Simulation summary

r2SCAN molecular dynamics gives the recoil ejection of Ga from the surface of bare a-InGaZnO₄ surface (outward normal impulse on the gallium atom, bound to the surface via 4 oxygen neighbors and recessed 1.28 Å from the highest atom, recoil energy 14.85 eV, one trajectory in a 1.16 nm² cell at 0 K) (remark: a learned potential made the glass) a greatest force pulling the Ga back of 4.81 eV/Å, a rise of the Ga at the greatest force of 1.15 Å, an angle of its flight from the normal (as the Ga comes clear) of 14 degrees, a kinetic energy of its lateral motion (as the Ga comes clear) of 0.11 eV, a kinetic energy of the slab (as the Ga comes clear) of 1.44 eV and a largest displacement in the slab (as the Ga comes clear) of 1.10 Å.